DFT results

Rb4SSe in R-3m, on the lattice of Cs4SSe / HSE / calculated direct band gap: 2.518 eV